HSE06 gives the F_C–As_Si complex in 4H-silicon carbide [P63mc, no. 186] (most favourable atomic arrangement for each defect charge) (remark: it may have changed its form; not checked against measurements) a ΔE_form (-2% biaxial strain, (001) plane, q = +2, EF at VBM) of 524 meV.

HSE06 predicts that P on Si's site next to interstitial O in β-Si3N4 [P63/m] (in its lowest form at each charge) (remark: the pair may not be bound; it may have changed its form; not checked against measurements) has a ΔE_form (-2% biaxial strain, (001) plane, q = +1, EF at VBM) of 129 meV.

HSE06 predicts that the Sn_In–Li_Zn complex in InGaZnO4 (IGZO) [P2/m, no. 10] (ordered cation sublattice, most stable configuration taken separately for each charge state) (remark: the pair may not be bound; the supercell may bias an open shell's anisotropy; a charge isn't stable at this strain; not checked against measurements) has a ΔE_form (-2% biaxial strain, (001) plane, q = +1, EF at VBM) of -135 meV.

HSE06 gives a N_O center in rhombohedral perovskite lanthanum aluminate (most favourable atomic arrangement for each defect charge) (remark: rough, as the host's stress is far from linear; the supercell may bias an open shell's anisotropy; it may have changed its form; not checked against measurements) a change in defect formation energy at -2% biaxial strain in the (001) plane for charge state 0 of 77 meV.

PBEsol predicts that a S_Ni center in orthorhombic nickel monosilicide [Pnma, no. 62] (remark: it may have changed its form; not checked against measurements) has a ΔEf at -2% biaxial strain in the (001) plane of 74 meV.

HSE06 gives the F_O–Cu_Zn complex in ZnO (zinc oxide) (most favourable atomic arrangement for each defect charge) (remark: it may have changed its form; not checked against measurements) a change in defect formation energy at -2% biaxial strain in the (001) plane for charge state 0 of 91 meV.

HSE06 predicts that Sb on N's site in wurtzite AlN [P63mc] (in its lowest form at each charge) (remark: it may have changed its form; not checked against measurements) has a ΔE_form (-2% biaxial strain, (001) plane, q = +2, EF at VBM) of 451 meV.

HSE06 gives Ca on Ga's site in β-Ga2O3 [C2/m] (in its lowest form at each charge) (remark: the supercell may bias an open shell's anisotropy; it may have changed its form; not checked against measurements) a ΔE_form (-2% biaxial strain, (001) plane, q = +1, EF at VBM) of 522 meV.

HSE06 gives an O_i center in corundum (alumina) (most favourable atomic arrangement for each defect charge) (remark: it may have changed its form; not checked against measurements) a change in defect formation energy at -2% biaxial strain in the (001) plane for charge state 0 of 348 meV.